At the rVV10 level, ZrS3 in P21/m (-3% uniaxial strain along [010]) shows an energy relative to the unstrained cell of 8.543 meV/atom and a uniaxial stress, positive in tension of -4.340 GPa.